| crystal | space group | system | theory | remark | result |
|---|---|---|---|---|---|
| β-Si3N4 | P63/m | Hg on Si's site, charge -2 | DFT (r2SCAN) | - | net atomic charge from Bader analysis for one N atom 3.2 Å from the center of the defect -2.31 e; net atomic charge from Bader analysis for one N atom 3.4 Å from the center of the defect -2.31 e |
| NH<sub>2</sub>-terminated α-cristobalite SiO<sub>2</sub>(101) (4.9 NH<sub>2</sub>/nm²) | - | surface N atom (bonded to H and Si, and to Hf of the adsorbate; 0.4 Å below the adsorbate-free surface's top heavy atom) beside the adsorbed product of the step N-H* + HfCl4 → N-HfCl3* + HCl, adsorption density 0.61 nm⁻² | r2SCAN on r2SCAN+rVV10 geometries | one of several forms of this termination; the surface is metastable, as it has a lower form; the product may have lower forms | ground-state QTAIM charge of N -1.76 e; QTAIM charge of N in the presence of the core hole, including the hole's charge -1.43 e |